Simulation summary

Ca2SiTe3Se [Amm2]
functional: PBEsol+D3(BJ)
remark: doubtful: it includes the strain energy of another functional's geometry
energy of mixing from Ca2SiSe4 and Ca2SiTe4 in the Cmmm structure: 31.91 meV/atom